Computed values

Formula	System	Method	Remark	EB(C 1s) (adsorbate-free surface E_vac = 0, calibrated to one experimental line) [eV]
bare monoclinic HfO2(-111)	C atom (bonded to 3 H and N, and to Hf of the surface) of intact adsorbed ZrCp(NMe2)3, coverage 0.76 per nm²	HSE06 ΔSCF on r2SCAN+rVV10 geometries	its lab check passed, but had no case like this	291.01
α-cristobalite SiO2(101) with 4.9 F per nm²	C atom (bonded to 3 H and Si; one of 2 alike) of intact adsorbed SiMe2(NMe2)2, coverage 0.61 per nm²	HSE06 ΔSCF on r2SCAN+rVV10 geometries	its lab check passed, but had no case like this	290.59